Within r2SCAN meta-GGA, LaRhAs in #109 is found to have a frequency of the highest phonon mode of 245 1/cm, a ⟨ω_ph⟩ of 125 1/cm, a first-moment Debye temperature of 240 K, a maximum phonon gap width Δω_max of 54 1/cm, a ZPVE of 23.2 meV/atom and a constant-volume specific heat capacity at 298 K of 0.228 J g⁻¹ K⁻¹.
Ba₃Zr₂TiO₉ in #164 was studied in r2SCAN meta-GGA, where its frequency of the highest phonon mode equals 793 1/cm, its highest longitudinal-optic mode frequency at the Brillouin zone centre equals 786 1/cm, its ⟨ω_ph⟩ equals 290 1/cm, its first-moment Debye temperature equals 557 K, its maximum phonon gap width Δω_max equals 151 1/cm and its ZPVE equals 54.0 meV/atom.
Within r2SCAN meta-GGA, L12 NbRh₃ is found to have a frequency of the highest phonon mode of 257 1/cm, a ⟨ω_ph⟩ of 172 1/cm, a first-moment Debye temperature of 330 K, a maximum phonon gap width Δω_max of 0 1/cm, a ZPVE of 32.0 meV/atom and a constant-volume specific heat capacity at 298 K of 0.234 J g⁻¹ K⁻¹.
Mg₂Te₃O₈ in #15 was studied in r2SCAN meta-GGA, where its frequency of the highest phonon mode equals 795 1/cm, its highest longitudinal-optic mode frequency at the Brillouin zone centre equals 795 1/cm, its ⟨ω_ph⟩ equals 359 1/cm, its first-moment Debye temperature equals 689 K, its maximum phonon gap width Δω_max equals 17 1/cm and its ZPVE equals 66.8 meV/atom.
BaAg2GeSe3S in P1 was studied in r2SCAN+rVV10, where its frequency of the highest phonon mode equals 389 1/cm, its highest longitudinal-optic mode frequency at the Brillouin zone centre equals 389 1/cm, its ⟨ω_ph⟩ equals 134 1/cm, its first-moment Debye temperature equals 257 K, its maximum phonon gap width Δω_max equals 83 1/cm and its ZPVE equals 24.9 meV/atom.
Cs3Re3S4I4 in Fm-3m was studied in r2SCAN+rVV10, where its frequency of the highest phonon mode equals 422 1/cm, its ⟨ω_ph⟩ equals 159 1/cm, its first-moment Debye temperature equals 305 K, its maximum phonon gap width Δω_max equals 82 1/cm, its ZPVE equals 29.5 meV/atom and its constant-volume specific heat capacity at 298 K equals 0.204 J g⁻¹ K⁻¹.
NaFeF3 in Pnma was studied in r2SCAN+U, where its frequency of the highest phonon mode equals 533 1/cm, its highest longitudinal-optic mode frequency at the Brillouin zone centre equals 533 1/cm, its ⟨ω_ph⟩ equals 235 1/cm, its first-moment Debye temperature equals 451 K, its maximum phonon gap width Δω_max equals 0 1/cm and its ZPVE equals 43.7 meV/atom.
Within r2SCAN+rVV10, Bi₃ScS₆ in #148 is found to have a frequency of the highest phonon mode of 347 1/cm, a highest longitudinal-optic mode frequency at the Brillouin zone centre of 347 1/cm, a ⟨ω_ph⟩ of 165 1/cm, a first-moment Debye temperature of 317 K, a maximum phonon gap width Δω_max of 0 1/cm and a ZPVE of 30.7 meV/atom.
SrTiN2 in P4/nmm was studied in r2SCAN meta-GGA, where its frequency of the highest phonon mode equals 848 1/cm, its highest longitudinal-optic mode frequency at the Brillouin zone centre equals 848 1/cm, its ⟨ω_ph⟩ equals 349 1/cm, its first-moment Debye temperature equals 670 K, its maximum phonon gap width Δω_max equals 0 1/cm and its ZPVE equals 65.0 meV/atom.
Within r2SCAN meta-GGA, L12 NbRu₃ is found to have a frequency of the highest phonon mode of 220 1/cm, a ⟨ω_ph⟩ of 154 1/cm, a first-moment Debye temperature of 295 K, a maximum phonon gap width Δω_max of 0 1/cm, a ZPVE of 28.6 meV/atom and a constant-volume specific heat capacity at 298 K of 0.240 J g⁻¹ K⁻¹.
Within r2SCAN+U, La₂CoInO₆ in #14 is found to have a frequency of the highest phonon mode of 669 1/cm, a ⟨ω_ph⟩ of 317 1/cm, a first-moment Debye temperature of 609 K, a maximum phonon gap width Δω_max of 43 1/cm, a ZPVE of 59.0 meV/atom and a constant-volume specific heat capacity at 298 K of 0.366 J g⁻¹ K⁻¹.
Within r2SCAN meta-GGA, LuCuO₂ in #194 is found to have a frequency of the highest phonon mode of 743 1/cm, a ⟨ω_ph⟩ of 297 1/cm, a first-moment Debye temperature of 570 K, a maximum phonon gap width Δω_max of 111 1/cm, a ZPVE of 55.2 meV/atom and a constant-volume specific heat capacity at 298 K of 0.300 J g⁻¹ K⁻¹.